First-principles data

tetragonal CuCl (I4₁/amd) by r²SCAN -> magnetic moment per atom 0.00 μB per atom
YAu2 (I4/mmm) by PBE -> magnetic moment per atom 0.00 μB per atom
rhombohedral KInZr₂O₆ (R3̄) by r2SCAN+rVV10 -> magnetic moment per atom 0.00 μB per atom
cubic Nd₃HgN (Pm3̄m) by PBE (remark: 4f moments left out) -> magnetic moment per atom 0.00 μB per atom